DFT results

Q: What does PBEsol give for an Al atom occupying a Ge lattice site (Al_Ge) (site 2 of 3) in Ge3Si3N8 (#6) (1 in 6) (remark: doubtful: the moment doesn't fit the electron count, so bands are partly filled on this k-mesh)?
A: The net μ_spin per cell is 0.744 μB and the max. atomic spin moment m_s is 0.152 μB.

Q: What does PBEsol give for a neutral Mg vacancy in MgO (Fm-3m) (32-atom cell) (remark: doubtful: the moment doesn't fit the electron count, so bands are partly filled on this k-mesh)?
A: The net μ_spin per cell is 1.755 μB and the max. atomic spin moment m_s is 0.137 μB.

Task: estimate the PBE result for a neutral Ga vacancy defect (Vac_Ga) in zincblende gallium phosphide (32-atom cell) (remark: doubtful: the moment doesn't fit the electron count, so bands are partly filled on this k-mesh).
Answer: net μ_spin per cell 1.887 μB and max. atomic spin moment m_s 0.157 μB

Task: estimate the PBEsol0 result for an Al atom occupying a Si lattice site (Al_Si) (site 1 of 2) in 4H-silicon carbide (under +1% of biaxial strain in the (0001) plane, 1 in 16) (remark: doubtful).
Answer: net μ_spin per cell 0.000 μB and max. atomic spin moment m_s 0.000 μB

Q: What does PBE give for a neutral H interstitial in β-Si3N4 (P63/m) (28-atom cell) (remark: doubtful)?
A: The net μ_spin per cell is 1.001 μB.

Q: What does PBEsol give for Sn substituting for Sb in a sheet of MnSb2F12 (25% Sn)?
A: The net μ_spin per cell is 9 μB and the max. atomic spin moment m_s is 3.764 μB.

Task: estimate the r2SCAN result for a neutral Ge vacancy (site 1 of 3) in Ge3Si5 (P3m1) (32-atom cell) (remark: doubtful).
Answer: net μ_spin per cell 0.111 μB and max. atomic spin moment m_s 0.054 μB

Task: estimate the PBEsol result for a neutral Sc vacancy defect (Vac_Sc) (site 1 of 2) in YSc4N5 (#12) (30-atom cell) (remark: doubtful: the moment doesn't fit the electron count, so bands are partly filled on this k-mesh).
Answer: net μ_spin per cell 1.43 μB and max. atomic spin moment m_s 0.172 μB

Q: What does PBEsol give for an As atom occupying an O lattice site (As_O) (site 1 of 2) in Li2TaNbO6 (#146) (1 in 24)?
A: The net μ_spin per cell is 1 μB and the max. atomic spin moment m_s is 0.229 μB.

Task: estimate the LDA result for Hg substituting for In in Sc5In2N7 (Immm) (1 in 4) (remark: doubtful: the moment doesn't fit the electron count, so bands are partly filled on this k-mesh).
Answer: net μ_spin per cell 0.548 μB and max. atomic spin moment m_s 0.088 μB

Task: estimate the HSE06 result for a Ga atom occupying a Mg lattice site (Ga_Mg) in MgZnSe2 (#156) (11.1% Ga) (remark: doubtful).
Answer: net μ_spin per cell 1 μB

Q: What does PBE give for a neutral Ga vacancy (site 2 of 2) in a sheet of InGaTe2 (36-atom cell) (remark: doubtful)?
A: The net μ_spin per cell is 0.349 μB and the max. atomic spin moment m_s is 0.007 μB.

Task: estimate the LDA result for a Ge atom occupying a Ga lattice site (Ge_Ga) in InGaSSe (#187) (1 in 8) (remark: doubtful: the moment doesn't fit the electron count, so bands are partly filled on this k-mesh).
Answer: net μ_spin per cell 0.553 μB and max. atomic spin moment m_s 0.110 μB

Task: estimate the HSE06 result for a neutral Sb antisite on the In site (Sb_In) (next to 1 As and 3 Sb) in In2Ga3As3Sb2 (#8) (30-atom cell) (remark: doubtful).
Answer: net μ_spin per cell 0.494 μB and max. atomic spin moment m_s 0.061 μB

Q: What does PBE+D3(BJ) give for a neutral Ni vacancy in O1-NiO2 (P-3m1) (under -0.5% of biaxial strain in the (0001) plane, 27-atom cell)?
A: The net μ_spin per cell is 3.998 μB and the max. atomic spin moment m_s is 0.459 μB.

Q: What does LDA give for P substituting for Si (site 3 of 3) in GeSi3 (P-6m2) (16.7% P) (remark: doubtful)?
A: The net μ_spin per cell is 0.000 μB and the max. atomic spin moment m_s is 0.000 μB.

Task: estimate the r2SCAN result for a N atom occupying an O lattice site (N_O) (next to 2 Nb) in Ba2RuNbO6 (#123) (8.33% N) (remark: doubtful).
Answer: net μ_spin per cell 3.067 μB and max. atomic spin moment m_s 1.113 μB

Q: What does PBEsol give for a Bi atom occupying a Te lattice site (Bi_Te) (site 6 of 6) in MgCd3Zn2Te6 (#156) (1 in 18) (remark: doubtful: the moment doesn't fit the electron count, so bands are partly filled on this k-mesh)?
A: The net μ_spin per cell is 0.556 μB and the max. atomic spin moment m_s is 0.156 μB.

Task: estimate the PBE result for O substituting for As in a sheet of BAs (1 in 16) (remark: doubtful).
Answer: net μ_spin per cell 0.999 μB

Q: What does r2SCAN give for a neutral O vacancy defect (Vac_O) (site 5 of 6) in Ba2SrTi3O9 (#25) (30-atom cell) (remark: doubtful: the moment doesn't fit the electron count, so bands are partly filled on this k-mesh)?
A: The net μ_spin per cell is 1.757 μB and the max. atomic spin moment m_s is 0.228 μB.

Task: estimate the LDA result for an O atom occupying a F lattice site (O_F) (2-fold site) in KNaMg2F6 (#123) (8.33% O).
Answer: net μ_spin per cell 1 μB and max. atomic spin moment m_s 0.682 μB

Q: What does PBEsol give for Al substituting for Si (site 1 of 2) in Si3GeO8 (C2) (1 in 12)?
A: The net μ_spin per cell is 1 μB and the max. atomic spin moment m_s is 0.144 μB.

Q: What does PBEsol give for a neutral N vacancy defect (Vac_N) (site 2 of 2) in ScAlN2 (#33) (32-atom cell)?
A: The net μ_spin per cell is 1 μB and the max. atomic spin moment m_s is 0.080 μB.

Task: estimate the rev-vdW-DF2 result for a Ge atom occupying a P lattice site (Ge_P) in boron thiophosphate (#23) (under +2.4% of biaxial strain in the (001) plane, 16.7% Ge) (remark: doubtful: the moment doesn't fit the electron count, so bands are partly filled on this k-mesh).
Answer: net μ_spin per cell 0.530 μB and max. atomic spin moment m_s 0.045 μB

Q: What does PBE give for a neutral Zr vacancy defect (Vac_Zr) in anatase-type zirconium dioxide (30-atom cell)?
A: The net μ_spin per cell is 4 μB and the max. atomic spin moment m_s is 0.572 μB.

Q: What does PBEsol give for a La atom occupying a Ba lattice site (La_Ba) in Ba2ZrTiO6 (#225) (1 in 8) (remark: doubtful)?
A: The net μ_spin per cell is 0.100 μB and the max. atomic spin moment m_s is 0.017 μB.

Q: What does LAK give for a Bi atom occupying a Mn lattice site (Bi_Mn) in Cr2MnO4 (#141) (1 in 4)?
A: The net μ_spin per cell is 10 μB and the max. atomic spin moment m_s is 4.373 μB.

Task: estimate the LDA result for a neutral P vacancy in wurtzite AlP (P63mc) (36-atom cell) (remark: doubtful).
Answer: net μ_spin per cell 0.001 μB and max. atomic spin moment m_s 0.000 μB

Q: What does PBE give for a neutral Al vacancy defect (Vac_Al) in Cu2AlGaO4 (#164) (32-atom cell)?
A: The net μ_spin per cell is 3 μB and the max. atomic spin moment m_s is 0.240 μB.

Q: What does PBEsol give for a neutral Sr vacancy in BaSr2Ti3O9 (P4/mmm) (30-atom cell) (remark: doubtful: the moment doesn't fit the electron count, so bands are partly filled on this k-mesh)?
A: The net μ_spin per cell is 1.077 μB and the max. atomic spin moment m_s is 0.095 μB.

Q: What does LDA give for a vanadium atom occupying a Ti lattice site (4-fold site) in zirconium titanate (#8) (16.7% V)?
A: The net μ_spin per cell is 1 μB and the max. atomic spin moment m_s is 0.914 μB.

Task: estimate the WC result for a neutral Na vacancy defect (Vac_Na) in O3-sodium cobalt oxide (#166) (28-atom cell).
Answer: net μ_spin per cell 0.997 μB and max. atomic spin moment m_s 0.125 μB